Simulation summary

| formula | system | method | remark | quadrupole coupling C_Q of ¹⁷O [MHz] |
|---|---|---|---|---|
| non-crystalline InGaZnO4 formed by cooling at 270 kelvin per picosecond | O atom (bonded to 1 In and 2 Ga at 1.86 to 2.14 Å), defect-free, melt-quenched sample 6 | LAK on r²SCAN geometries | such values missed their lab check; a learned potential made the glass | 4.44 |